Simulation summary

Task: estimate the PBE result for a PbGe(110) slab (F-43m, no. 216) (film 4.6 angstroms in thickness).
Answer: surface energy σ 0.41 J m⁻²

Q: What does PET-OMat-S (machine-learned potential) give for PdNi2TaTi2Ge3 (Amm2, no. 38)?
A: The Hill shear modulus is 67.85 GPa, the polycrystalline Young's modulus (Hill) is 178.7 GPa, the maximum zone-centre vibrational frequency of the computational cell is 280.1 cm^-1, the formation energy referenced to the Amm2 phases of Ti2TaPd3Ge3 and Ti2TaNi3Ge3 is -1.64 meV atom⁻¹, the Poisson's ratio (Hill) is 0.317 and the v_L (polycrystal) is 5.303 km/s.

Task: estimate the r2SCAN result for an AlAgSSe(010) slab (Cc, no. 9) (film 8.2 angstroms in thickness).
Answer: ionization potential (IP) 5.98 eV

Task: estimate the PBEsol result for a Cu2BaAs2(101) slab (I4/mmm, no. 139) (film 7.9 angstroms in thickness).
Answer: DOS within ~0.2 eV of E_F 0.471 states/eV per atom